At the DFT-r2SCAN level, an O atom (bonded to 3 In and 1 Zn; 2.66 Å from the defect) at an O vacancy holding one H (charge +1; as H on metal; the missing O was bonded to 2 Ga and 1 Zn; nearest metals Ga at 1.8 Å, Ga at 2.0 Å, Zn at 2.7 Å, Zn at 2.9 Å and Zn at 3.2 Å) in a-InGaZnO4 (cooling rate 3 K/ps) (remark: such values missed their lab check; a learned potential made the glass) shows a quadrupole coupling C_Q of ¹⁷O of -1.46 MHz and a field-gradient asymmetry η of 0.47.